{"formula": "short-circuited HfN(111)/wz-Al0.75Y0.25N(0001)/HfN(111) heterostructure with each electrode terminated by its Hf plane", "case": "8-cation-plane alloy slab with ordered zigzag chains of the minor cation, HfN in the NaCl structure epitaxially strained to the slab, atomically abrupt contacts, no domain walls", "xc": "RPBE on r2SCAN+rVV10 geometries", "remark": "the same calculation in HSE06 missed its lab check", "electron barrier Φe at the interface with negative bound polarization charge [eV]": 0.42, "Φn (P pointing toward the interface) [eV]": 0.91, "p-type SBH (polarization away from the interface) [eV]": 2.44, "Schottky barrier for holes ΦBp (P toward the contact) [eV]": 1.95}
{"formula": "a shorted capacitor of tetragonal (P4mm) PbZr0.5Ti0.5O3 (001) between Ni-ended NiAl(001) electrodes", "case": "17 cation planes thick, ending in (Zr,Ti)O2, ordered alloy, CsCl-type NiAl strained to fit the film, abrupt single-domain model", "xc": "HSE06 band edges on the r2SCAN+rVV10 line-up", "remark": "this method missed its lab check; carriers spilled into the film in r2SCAN+rVV10, so barriers and fields reflect a pinned band edge, not the interface", "electron barrier Φe at the interface with negative bound polarization charge [eV]": 1.57, "Φn (P pointing toward the interface) [eV]": 0.16, "p-type SBH (polarization away from the interface) [eV]": 1.99, "Schottky barrier for holes ΦBp (P toward the contact) [eV]": 3.39}
{"formula": "a shorted capacitor of polar (Pca21) Hf0.5Zr0.5O2 (111) between Ru(0001) electrodes", "case": "6 cation planes thick, ordered alloy, hcp Ru strained to fit the film, single domain, polarization counted from cubic fluorite, with Ga in place of all the outermost cations and 1/2 O removed for each outermost cation at its top interface, polarized away from the top interface", "xc": "RPBE on r2SCAN+rVV10 geometries", "remark": "the same calculation in HSE06 missed its lab check", "electron barrier Φe at the interface with negative bound polarization charge [eV]": 1.99, "Φn (P pointing toward the interface) [eV]": 1.81, "p-type SBH (polarization away from the interface) [eV]": 2.06, "Schottky barrier for holes ΦBp (P toward the contact) [eV]": 2.24}
{"formula": "slab of Pca2_1 Hf0.5Zr0.5O2(001) in contact on both sides with the Si face of short-circuited CoSi2(001) electrodes", "case": "8 cation planes thick, ordered alloy, fluorite-type CoSi2 strained to fit the film, abrupt single-domain model, polarization counted from cubic fluorite, with 1/2 O removed and 1/2 N added for each outermost cation at its top interface, polarized toward the top interface", "xc": "PBEsol on r2SCAN+rVV10 geometries", "remark": "the same calculation in HSE06 missed its lab check; the electrode is strained by up to 5.1%", "electron barrier Φe at the interface with negative bound polarization charge [eV]": 1.35, "Φn (P pointing toward the interface) [eV]": 1.76, "p-type SBH (polarization away from the interface) [eV]": 2.67, "Schottky barrier for holes ΦBp (P toward the contact) [eV]": 2.25}
{"formula": "zero-bias junction of FE Hf0.5Zr0.5O2(001) (Pca2_1) with Ta-terminated TaN(111) on both sides", "case": "8 cation planes thick, ordered alloy, rock-salt TaN strained to fit the film, abrupt single-domain model, polarization counted from cubic fluorite, with 1/2 O removed and 1/2 N added for each outermost cation at its top interface, polarized toward the top interface", "xc": "spin-polarized r2SCAN+rVV10 on geometries relaxed without spin", "remark": "the same calculation in HSE06 missed its lab check; an electrode reconstructed; a band edge is near the Fermi level in r2SCAN+rVV10, so carriers may spill into the film; electrons in the film probably pin an interface's barrier", "electron barrier Φe at the interface with negative bound polarization charge [eV]": 0.91, "Φn (P pointing toward the interface) [eV]": 0.18, "p-type SBH (polarization away from the interface) [eV]": 3.68, "Schottky barrier for holes ΦBp (P toward the contact) [eV]": 4.41}
{"formula": "slab of hexagonal wurtzite Al0.86B0.14N(0001) in contact on both sides with the N-terminated surface of short-circuited WN(0001) electrodes", "case": "monodomain layer 8 cation planes thick, lower-fraction cation ordered into zigzag chains, abrupt junctions, WN (NiAs prototype) strained to be commensurate with the layer", "xc": "PBEsol on r2SCAN+rVV10 geometries", "remark": "the same calculation in HSE06 missed its lab check; the electrode is strained by up to 5.5%; an electrode reconstructed", "electron barrier Φe at the interface with negative bound polarization charge [eV]": 3.65, "Φn (P pointing toward the interface) [eV]": 4.10, "p-type SBH (polarization away from the interface) [eV]": 0.81, "Schottky barrier for holes ΦBp (P toward the contact) [eV]": 0.36}
{"formula": "ferroelectric orthorhombic (Pca2_1) Hf0.5Zr0.5O2(111) sandwiched between short-circuited Ir(111) electrodes", "case": "6 cation planes thick, ordered alloy, fcc Ir strained to fit the film, abrupt single-domain model, polarization counted from cubic fluorite, with 1/2 O removed for each outermost cation at its top interface, polarized away from the top interface", "xc": "LDA on r2SCAN+rVV10 geometries", "remark": "the same calculation in HSE06 missed its lab check", "electron barrier Φe at the interface with negative bound polarization charge [eV]": 1.64, "Φn (P pointing toward the interface) [eV]": 1.89, "p-type SBH (polarization away from the interface) [eV]": 2.31, "Schottky barrier for holes ΦBp (P toward the contact) [eV]": 2.06}
{"formula": "short-circuited Mo(110)/Hf0.5Zr0.5O2(001)/Mo(110) capacitor with a polar Pca2_1 film", "case": "8-cation-plane ordered-alloy film, bcc Mo electrodes strained to the film's in-plane lattice, abrupt monodomain model, P referenced to cubic fluorite, top electrode's interfacial plane replaced by Al, polarization directed away from the top interface", "xc": "r2SCAN+rVV10", "remark": "the same calculation in HSE06 missed its lab check; an electrode reconstructed", "electron barrier Φe at the interface with negative bound polarization charge [eV]": 1.29, "Φn (P pointing toward the interface) [eV]": 1.47, "p-type SBH (polarization away from the interface) [eV]": 3.32, "Schottky barrier for holes ΦBp (P toward the contact) [eV]": 3.13}
{"formula": "short-circuited NiSi2(111)/wz-Ga0.67Sc0.33N(0001)/NiSi2(111) heterostructure with each electrode terminated by its Si plane", "case": "8 cation planes, ordered alloy with zigzag minority-cation chains, fluorite NiSi2 in-plane strained to the film, abrupt interfaces and one domain", "xc": "LDA on r2SCAN+rVV10 geometries", "remark": "the same calculation in HSE06 missed its lab check", "electron barrier Φe at the interface with negative bound polarization charge [eV]": 1.53, "Φn (P pointing toward the interface) [eV]": 1.45, "p-type SBH (polarization away from the interface) [eV]": 1.55, "Schottky barrier for holes ΦBp (P toward the contact) [eV]": 1.63}
{"formula": "a shorted capacitor of polar (Pca21) Hf0.5Zr0.5O2 (001) on Ti-ended TiN(111) and under Mo(110)", "case": "8 cation planes thick, ordered alloy, rock-salt TiN and bcc Mo strained to fit the film, abrupt single-domain model, polarization counted from cubic fluorite, polarized toward the top interface", "xc": "PBEsol on r2SCAN+rVV10 geometries", "remark": "the same calculation in HSE06 missed its lab check", "electron barrier Φe at the interface with negative bound polarization charge [eV]": 0.85, "Φn (P pointing toward the interface) [eV]": 1.40, "p-type SBH (polarization away from the interface) [eV]": 3.20, "Schottky barrier for holes ΦBp (P toward the contact) [eV]": 2.65}
{"formula": "a shorted capacitor of wurtzite Ga0.67Sc0.33N (0001) between Al-ended RuAl(001) electrodes", "case": "8 cation planes thick, ordered alloy with zigzag chains of the rarer cation, CsCl-type RuAl strained to fit the film, abrupt single-domain model", "xc": "r2SCAN+rVV10", "remark": "the same calculation in HSE06 missed its lab check", "electron barrier Φe at the interface with negative bound polarization charge [eV]": 1.23, "Φn (P pointing toward the interface) [eV]": 1.01, "p-type SBH (polarization away from the interface) [eV]": 2.26, "Schottky barrier for holes ΦBp (P toward the contact) [eV]": 2.47}
{"formula": "a shorted capacitor of wurtzite Al0.67Sc0.33N (0001) between Pt(111) electrodes", "case": "8 cation planes thick, ordered alloy with zigzag chains of the rarer cation, fcc Pt strained to fit the film, single domain, with In in place of all the outermost cations at its top interface, polarized toward the top interface", "xc": "RPBE on r2SCAN+rVV10 geometries", "remark": "the same calculation in HSE06 missed its lab check; a band edge is near the Fermi level in r2SCAN+rVV10, so carriers may spill into the film", "electron barrier Φe at the interface with negative bound polarization charge [eV]": 1.78, "Φn (P pointing toward the interface) [eV]": 3.01, "p-type SBH (polarization away from the interface) [eV]": 1.31, "Schottky barrier for holes ΦBp (P toward the contact) [eV]": 0.08}
{"formula": "slab of Pca2_1 ZrO2(001) in contact on both sides with the Co face of short-circuited CoSi2(001) electrodes", "case": "8 cation planes in the film, lattice mismatch taken up by straining the CaF2-type CoSi2, sharp-interface monodomain model, polarization relative to the cubic fluorite parent", "xc": "r2SCAN+rVV10", "remark": "the same calculation in HSE06 missed its lab check", "electron barrier Φe at the interface with negative bound polarization charge [eV]": 1.30, "Φn (P pointing toward the interface) [eV]": 2.82, "Schottky barrier for holes ΦBp (P toward the contact) [eV]": 1.61}
{"formula": "a shorted capacitor of wurtzite Al0.67Sc0.33N (0001) between Mo(110) electrodes", "case": "8 cation planes thick, ordered alloy with zigzag chains of the rarer cation, bcc Mo strained to fit the film, single domain, with Ti in place of the metal of the electrode's first plane at its top interface, polarized away from the top interface", "xc": "r2SCAN+rVV10", "remark": "the same calculation in HSE06 missed its lab check", "electron barrier Φe at the interface with negative bound polarization charge [eV]": 0.49, "Φn (P pointing toward the interface) [eV]": 1.48, "p-type SBH (polarization away from the interface) [eV]": 2.88, "Schottky barrier for holes ΦBp (P toward the contact) [eV]": 1.90}
{"formula": "short-circuited W(110)/Hf0.5Zr0.5O2(001)/W(110) capacitor with a polar Pca2_1 film", "case": "8 cation planes thick, ordered alloy, bcc W strained to fit the film, single domain, polarization counted from cubic fluorite, with Ga in place of all the outermost cations and 1/2 O removed for each outermost cation at its top interface, polarized toward the top interface", "xc": "HSE06 band edges on the r2SCAN+rVV10 line-up", "remark": "this method missed its lab check; an interface reacted", "electron barrier Φe at the interface with negative bound polarization charge [eV]": 1.97, "Φn (P pointing toward the interface) [eV]": 2.29, "p-type SBH (polarization away from the interface) [eV]": 3.79, "Schottky barrier for holes ΦBp (P toward the contact) [eV]": 3.46}
{"formula": "shorted capacitor of polar (Pca21) Hf0.5Zr0.5O2 (001) on Ti-ended TiN(111) and under Au(111)", "case": "8 cation planes thick, ordered alloy, rock-salt TiN and fcc Au strained to fit the film, abrupt single-domain model, polarization counted from cubic fluorite, polarized toward the top interface", "xc": "PBEsol on r2SCAN+rVV10 geometries", "remark": "the same calculation in HSE06 missed its lab check; an electrode reconstructed", "electron barrier Φe at the interface with negative bound polarization charge [eV]": 1.07, "Φn (P pointing toward the interface) [eV]": 3.13, "p-type SBH (polarization away from the interface) [eV]": 3.06, "Schottky barrier for holes ΦBp (P toward the contact) [eV]": 1.00}
{"formula": "ferroelectric orthorhombic (Pca2_1) Hf0.5Zr0.5O2(111) sandwiched between short-circuited Rh(111) electrodes", "case": "6 cation planes thick, ordered alloy, fcc Rh strained to fit the film, abrupt single-domain model, polarization counted from cubic fluorite, with 1/2 O removed for each outermost cation at its top interface, polarized away from the top interface", "xc": "TASK on r2SCAN+rVV10 geometries", "remark": "the same calculation in HSE06 missed its lab check", "electron barrier Φe at the interface with negative bound polarization charge [eV]": 2.15, "Φn (P pointing toward the interface) [eV]": 2.54, "p-type SBH (polarization away from the interface) [eV]": 3.16, "Schottky barrier for holes ΦBp (P toward the contact) [eV]": 2.76}
{"formula": "short-circuited W(110)/ZrO2(001)/W(110) capacitor with a polar Pca2_1 film", "case": "8 cation planes thick, bcc W strained to fit the film, abrupt single-domain model, polarization counted from cubic fluorite, with 1 O added for each outermost cation at its top interface, polarized away from the top interface", "xc": "PBEsol with a finer k-mesh on r2SCAN+rVV10 geometries", "remark": "the same calculation in HSE06 missed its lab check", "electron barrier Φe at the interface with negative bound polarization charge [eV]": 1.59, "Φn (P pointing toward the interface) [eV]": 1.68, "p-type SBH (polarization away from the interface) [eV]": 2.25, "Schottky barrier for holes ΦBp (P toward the contact) [eV]": 2.17}
{"formula": "MFM capacitor at 0 V (ferroelectric: tetragonal P4mm PbZr0.5Ti0.5O3 (001), both electrodes: Ni (001))", "case": "16 cation planes thick, ending in (Zr,Ti)O2 below and PbO above, ordered alloy, fcc Ni strained to fit the film, single domain, polarized toward the top interface", "xc": "r2SCAN+rVV10", "remark": "the same calculation in HSE06 missed its lab check", "electron barrier Φe at the interface with negative bound polarization charge [eV]": 1.52, "Φn (P pointing toward the interface) [eV]": 1.06, "p-type SBH (polarization away from the interface) [eV]": 1.29, "Schottky barrier for holes ΦBp (P toward the contact) [eV]": 1.75}
{"formula": "a shorted capacitor of polar (Pca21) ZrO2 (111) between Ru(0001) electrodes", "case": "6 cation planes thick, hcp Ru strained to fit the film, abrupt single-domain model, polarization counted from cubic fluorite, with 1/2 O removed and 1/2 F added for each outermost cation at its top interface, polarized away from the top interface", "xc": "r2SCAN+rVV10", "remark": "the same calculation in HSE06 missed its lab check", "electron barrier Φe at the interface with negative bound polarization charge [eV]": 1.41, "Φn (P pointing toward the interface) [eV]": 1.87, "p-type SBH (polarization away from the interface) [eV]": 2.96, "Schottky barrier for holes ΦBp (P toward the contact) [eV]": 2.50}
{"formula": "(001)-oriented polar orthorhombic Hf0.5Zr0.5O2 film (space group Pca2_1) between two short-circuited RuAl(110) electrodes", "case": "8 cation planes thick, ordered alloy, CsCl-type RuAl strained to fit the film, abrupt single-domain model, polarization counted from cubic fluorite, with 1/2 O removed and 1/2 F added for each outermost cation at its top interface, polarized toward the top interface", "xc": "PBEsol on r2SCAN+rVV10 geometries", "remark": "the same calculation in HSE06 missed its lab check", "electron barrier Φe at the interface with negative bound polarization charge [eV]": 1.43, "Φn (P pointing toward the interface) [eV]": 1.96, "p-type SBH (polarization away from the interface) [eV]": 2.62, "Schottky barrier for holes ΦBp (P toward the contact) [eV]": 2.09}
{"formula": "a shorted capacitor of polar (Pca21) Hf0.5Zr0.5O2 (001) between Ti-ended TiN(111) electrodes", "case": "8 cation planes thick, ordered alloy, rock-salt TiN strained to fit the film, abrupt single-domain model, polarization counted from cubic fluorite, with Ru in place of the metal of the electrode's first plane at its top interface, polarized away from the top interface", "xc": "PBEsol on r2SCAN+rVV10 geometries", "remark": "the same calculation in HSE06 missed its lab check; the film became distorted at an interface", "electron barrier Φe at the interface with negative bound polarization charge [eV]": 1.15, "Φn (P pointing toward the interface) [eV]": 0.28, "p-type SBH (polarization away from the interface) [eV]": 2.85, "Schottky barrier for holes ΦBp (P toward the contact) [eV]": 3.71}
{"formula": "(001)-oriented ferroelectric Hf0.5Zr0.5O2 film (Pca2_1) sandwiched between short-circuited ZrN(001) electrodes", "case": "film thickness 8 cation planes, ordered cation arrangement, misfit strain taken up by rock-salt ZrN, sharp interfaces, no domain walls, P measured from cubic fluorite", "xc": "PBEsol on r2SCAN+rVV10 geometries", "remark": "the same calculation in HSE06 missed its lab check", "electron barrier Φe at the interface with negative bound polarization charge [eV]": 1.06, "Φn (P pointing toward the interface) [eV]": 1.01, "p-type SBH (polarization away from the interface) [eV]": 2.99, "Schottky barrier for holes ΦBp (P toward the contact) [eV]": 3.03}
{"formula": "parallel-plate capacitor of wurtzite-type Al0.75Sc0.25N(0001) with both V(110) plates grounded", "case": "8 cation planes, ordered, zigzag minority-cation chains, bcc V matched to film, single domain", "xc": "LDA on r2SCAN+rVV10 geometries", "remark": "the same calculation in HSE06 missed its lab check; the electrode is strained by up to 5.3%; an interface reacted", "electron barrier Φe at the interface with negative bound polarization charge [eV]": 0.88, "Φn (P pointing toward the interface) [eV]": 1.38, "p-type SBH (polarization away from the interface) [eV]": 2.70, "Schottky barrier for holes ΦBp (P toward the contact) [eV]": 2.20}